Computed values

Ba3Si6O9N4 (P3) / DFT (r2SCAN) / K_0: 93 GPa
Zn3Ni2Ge (Fd-3m) / DFT (r2SCAN) / K_0: 141 GPa
Pt5Se4 (I4/m) / DFT (r2SCAN) / K_0: 108 GPa
GaIr2CaSi (P4/nmm) / DFT (r2SCAN) / K_0: 157 GPa
ScAsS (Pnma) / DFT (r2SCAN) / K_0: 54 GPa
MnAsO4 (P2_1/c) / r²SCAN+U / K_0: 73 GPa
ordered ScIn0.5Al0.5 (Fm-3m) / DFT (r2SCAN) / K_0: 77 GPa
ZnCN2 (I-42d) / r²SCAN+rVV10 / K_0: 81 GPa